DFT results

At the RPBE level, P at the Σ9 (114)[1-10] symmetric tilt grain boundary in bcc Mo (1.19 solute atoms per nm²) (remark: the same calculation in r2SCAN missed its lab check) shows a most negative segregation energy among the sites, from the most stable site in bulk Mo (negative = attractive) of -1.92 eV.